Calculated properties

baddeleyite-type TiO2 (space group P21/c), +1% uniaxial strain along [010] / DFT-HSE06 / calculated band-gap energy: 3.83 eV [measured: unstrained TiO2 (anatase, I41/amd): band gap 3.2 eV (bulk value)]
Cs2InCrCl6 (cesium indium chromium chloride) (space group Fm-3m, no. 225) / DFT-PBEsol (remark: not the ground state) / calculated band-gap energy: 1.10 eV